* gas-phase ligand exchange Cu(P(CH3)3)(acac) + AlCl3 → Cu(P(CH3)3)Cl + Al(acac)Cl2, acac: acetylacetonate: transition-state theory with Eckart tunneling on PBE0-D3(BJ)//ωB97X-D3(BJ) (remark: not checked against measurements; in ωB97M-V at 300 °C it's limited by collisions, so only an upper bound; a lower saddle may exist; overstated, as the saddle lies below the reactants) log10 of the rate constant in cm³ molecule⁻¹ s⁻¹ (100 °C, high-pressure limit) -9.6, log10 of the rate constant in cm³ molecule⁻¹ s⁻¹ (200 °C, high-pressure limit) -9.6, log10 of the rate constant in cm³ molecule⁻¹ s⁻¹ (300 °C, high-pressure limit) -9.5, log10 of the rate constant in cm³ molecule⁻¹ s⁻¹ (400 °C, high-pressure limit) -9.5
* pristine GaN(10-10), band of the symmetric C-H stretch of CH3 bonded to Si (the higher in wavenumber of 2 such; 2 modes per cell) at the reacting site after the step SiMe3(NMe2) → SiMe3* + NMe2*, cell area 1.0 nm²: DFT-PBEsol (remark: the product may have lower forms) harmonic wavenumber (intensity-weighted mean) 2937 cm-1
* TiSi (Pnma), Ge on Ti's site: DFT (r2SCAN) Bader charge of Ge -0.17 e, magnetic moment of Ge 0 μB, relaxation volume 6.2 Å³, shortest Ge-Si distance 2.37 Å, shortest Ge-Ti distance 2.87 Å
* hydroxylated rutile SnO2(110) (OH_t 4.7 nm⁻², OH_br 4.7 nm⁻²), Si atom (in Cl5Si2; bonded to 3 Cl and Si) of the adsorbed product of the step O-H* + Si2Cl6 → O-Si(SiCl3)Cl2* + HCl (SiCl3 = trichlorosilyl), coverage = 0.78/nm2: r²SCAN+rVV10 (remark: the product may have lower forms) shortest bond length Si-Cl 2.03 Å, longest bond length Si-Cl 2.05 Å, bond length Si-Si 2.33 Å, height above the adsorbate-free surface's top heavy atom 3.0 Å
* alpha-aluminum(III) oxide (R-3c), Bi incorporated on the Al sublattice, charge -1, spin 1/2, about C3 symmetry, nucleus: O with 3 Al at 1.80 to 1.91 Å, 2.6 Å from the atom with the most spin, mean of 3 alike: r²SCAN on HSE06 geometries quadrupole coupling eQVzz/h of ¹⁷O 2.93 MHz, net spin on the atom (in its Voronoi cell) 0.060 electrons
* gaseous PbF4, name: lead tetrafluoride: binary-encounter-Bethe (BEB) theory on G0W0 levels//ωB97X-D3(BJ) (remark: not checked against measurements; too low, as an outer core shell is left out) electron energy at the peak of the ionization cross section 110 eV
* zinc-blende gallium monoarsenide, Cu-O pair (Cu_Ga–O_As), charge -1, C3v symmetry, local vibrational mode: the only one, 2-fold degenerate: DFT (r2SCAN) isotope shift of the harmonic wavenumber (¹⁸O in place of ¹⁶O at the defect's O) -21.1 cm-1
* a-In–Ga–Zn–O with cation ratio In:Ga:Zn = 2:1:2, In atom (bonded to 4 O; to 5 O without the defect; 2.59 Å from the defect) at interstitial H (charge -1; as a hydroxyl; nearest metals In at 2.6 Å, In at 2.7 Å, Ga at 2.7 Å, In at 2.8 Å and In at 3.0 Å): LAK on r²SCAN geometries (remark: such values missed their lab check, which had only other elements; a learned potential made the glass; it may ionize in a larger cell; metals trap two of the electrons, and in HSE06 such forms are almost never as stable as charge +1; includes a lasting rearrangement of the glass; the sign means little, as η is near 1) quadrupole coupling C_Q of ¹¹⁵In -159 MHz
* cubic diamond (carbon), Si-vacancy pair (Si_C–V_C), charge 0, spin 1, about D3d symmetry, nucleus: Si with 6 C at 1.98 to 1.99 Å, part of the defect, 1.98 Å from the atom with the most spin: DD-PBE0 on HSE06 geometries net spin on the atom (in its Voronoi cell) 0.037 electrons
* rutile titanium(IV) oxide (P42/mnm), Ga-vacancy pair (Ga_Ti–V_O), charge 0, spin 1/2, about C1 symmetry, nucleus: O with 3 Ti at 1.86 to 2.02 Å, 2.02 Å from the atom with the most spin: r²SCAN on HSE06 geometries (remark: the defect's images may have set the spin's place) net spin on the atom (in its Voronoi cell) 0.010 electrons
* parallel-plate capacitor of wurtzite-type Al0.67Sc0.33N(0001) with both Mo(110) plates grounded, 8 cation planes thick, ordered alloy with zigzag chains of the rarer cation, at +2% biaxial strain, bcc Mo strained to fit the film, abrupt single-domain model, at the interface that the polarization points toward: r²SCAN+rVV10 (remark: not checked against measurements; the electrode is strained by up to 5.7%) areal density of contacts from the film's N to the electrode's Mo 1.2 per nm², shortest length of contacts from the film's N to the electrode's Mo 2.59 Å, mean length of contacts from the film's N to the electrode's Mo 2.59 Å, areal density of contacts from the film's Al to the electrode's Mo 18.5 per nm², shortest length of contacts from the film's Al to the electrode's Mo 2.73 Å, mean length of contacts from the film's Al to the electrode's Mo 2.96 Å
* TiTaN2 (I41/amd), interstitial vanadium diffusion, alloy with ordered site occupancies: RPBE on r²SCAN geometries (remark: not checked against measurements) migration barrier (in all three dimensions) 0.86 eV, solution energy at the highest saddle (against bulk V) 6.97 eV